When the RhCl3/Rh(111) adsorption system is calculated with detailed balance with unit sticking on RPBE//rev-vdW-DF2 (remark: the same calculation in rev-vdW-DF2 missed its lab check on binding energies; some starts fell apart, so it may be short-lived), the base-10 logarithm of the desorption rate constant in s⁻¹ at 200 °C is -14.5, the base-10 logarithm of the desorption rate constant in s⁻¹ at 300 °C is -9.0 and the base-10 logarithm of the desorption rate constant in s⁻¹ at 400 °C is -5.1.

We ran detailed balance with unit sticking on optB88-vdW//rev-vdW-DF2 on AlCl_ads on molybdenum (111) (remark: the same calculation in rev-vdW-DF2 missed its lab check on binding energies; some starts fell apart, so it may be short-lived) and found that its base-10 logarithm of the desorption rate constant in s⁻¹ at 200 °C is -19.4, its base-10 logarithm of the desorption rate constant in s⁻¹ at 300 °C is -13.2 and its base-10 logarithm of the desorption rate constant in s⁻¹ at 400 °C is -8.9.

When CH₂NH_ads on ruthenium (0001) is calculated with detailed balance with unit sticking on RPBE//rev-vdW-DF2 (remark: the same calculation in rev-vdW-DF2 missed its lab check on binding energies), the base-10 logarithm of the desorption rate constant in s⁻¹ at 200 °C is 7.1, the base-10 logarithm of the desorption rate constant in s⁻¹ at 300 °C is 8.9 and the base-10 logarithm of the desorption rate constant in s⁻¹ at 400 °C is 10.2.

We ran detailed balance with unit sticking on rev-vdW-DF2 on SiF₃N(CH₃)₂ on Si-terminated tetragonal MoSi₂(112) (remark: this method missed its lab check on binding energies) and found that its base-10 logarithm of the desorption rate constant in s⁻¹ at 200 °C is 10.0, its base-10 logarithm of the desorption rate constant in s⁻¹ at 300 °C is 11.3 and its base-10 logarithm of the desorption rate constant in s⁻¹ at 400 °C is 12.2.